DFT results

DFT-HSE06 predicts that a Mg monovacancy (V_Mg) in Mg3Se2S in Cc (on the 4a site, fractional coordinates 0.02, 0.42, 0.01) has a charge-state transition level (0/-) referenced to the VBM of 1.40 eV, a charge-state transition level (0/-) under the CBM of 2.45 eV, a charge-state transition level (-/2-) referenced to the VBM of 1.78 eV and a charge-state transition level (-/2-) under the CBM of 2.07 eV. DFT-HSE06 predicts that an O monovacancy (V_O) in CaAg2O4 in I4_1/a has a charge-state transition level (2+/+) referenced to the VBM of 0.46 eV, a charge-state transition level (2+/+) under the CBM of 2.02 eV, a charge-state transition level (+/0) referenced to the VBM of 1.24 eV, a charge-state transition level (+/0) under the CBM of 1.24 eV, a charge-state transition level (0/-) referenced to the VBM of 2.03 eV and a charge-state transition level (0/-) under the CBM of 0.45 eV.